Compound  System  Method  Remark  net spin moment, q = +2 [μ_B]  Distance from the O atom to its nearest bonded neighbor, Ge, in the +2 charge state [Å]  Intrinsic atomic orbital charge, O atom, q = +2 [e]
a regular Ge-Ge bond with added O near the interface of nitrided GeO2 on Ge(001)  1.1 Å into the Ge from interface 2  HSE06  one site in one model; its rebonding leaves an atom further out short of a bond  0.00  1.754  -0.83